PrBO3 (space group Pnma); r²SCAN+rVV10; volume: 11.9 Å³ per atom
K₂BeTiO₄ (space group C222₁); r2SCAN; density: 2.90 g/cm³; cohesive energy: 5.38 eV/atom